Simulation summary

1. HfZrMnFe [F-43m], neutral Zr vacancy, 32-atom cell: DFT-PBEsol mean radial shift ⟨Δr⟩ of the defect's first neighbours (negative if inward) 0.034 Å, largest displacement of a host atom 0.104 Å
2. Zr4AlAs [P4/mcc, No. 124], neutral N interstitial defect, 24-atom cell: v2-sregTM average DOS within approximately ±0.4 eV of the Fermi level 0.674 states/eV per atom
3. PdNi5PtGe4 [P3m1, No. 156]: HSE12s average DOS within approximately ±0.4 eV of the Fermi level 0.328 states/eV per atom
4. HfZr2TaSe8 [P2/m, No. 10], neutral Hf on the Zr site (site 2 of 2), 24-atom cell: DFT (LDA) average DOS within approximately ±0.4 eV of the Fermi level 0.329 states/eV per atom
5. CaMgIn [Pnma, No. 62]: SCAN+rVV10 (remark: doubtful: it includes the strain energy of another functional's geometry) E_f -0.5 eV per atom
6. Hf2Nb2C3 [C2/m], (001) surface, 5.3 Å film: DFT-HSE06 average DOS within approximately ±0.2 eV of the Fermi level 0.457 states/eV per atom
7. LaBrI2, sheet: PBEsol+D3(BJ) computed largest gap near EF 2.426 eV, computed HOMO-LUMO energy gap ΔEHL 2.426 eV
8. MnGaAl2 [I4/mmm], (100) surface, 7.5 Å film: SOGGA net spin moment 0.6 μB per atom
9. Ti6ZnBi [P-6m2], neutral Ti vacancy (site 2 of 2), 24-atom cell: WC average DOS within approximately ±0.4 eV of the Fermi level 1.272 states/eV per atom
10. Mo5RuIrAl [Pmm2, No. 25], neutral Ir vacancy, 32-atom cell, from the pure elements: SCAN+rVV10 (remark: doubtful: it includes the strain energy of another functional's geometry) E_form 4.5 eV
11. YNi2Cu4 [I4/mmm], (101) surface, 7.6 Å film: DFT (LDA) E_vac − EF 4.9 eV
12. Ge3Si3N8 [P-6], neutral Si interstitial, 28-atom cell, from the pure elements: DFT-PBEsol E_form 2.4 eV